{"compound": "Sc₃Hf₄TiN₈", "space_group": "No. 166", "method": "r2SCAN", "volume-specific absorption cross-section σ_abs/V of a small sphere in H₂O (400–700 nm) [μm²/μm³]": 49, "volume-specific absorption cross-section σ_abs/V of a small sphere in H₂O (700–1350 nm) [μm²/μm³]": 2.5}
{"compound": "TaNiTe2", "space_group": "Pmna", "method": "r2SCAN+rVV10", "volume-specific absorption cross-section σ_abs/V of a small sphere in H₂O (400–700 nm) [μm²/μm³]": 11, "volume-specific absorption cross-section σ_abs/V of a small sphere in H₂O (700–1350 nm) [μm²/μm³]": 4.4}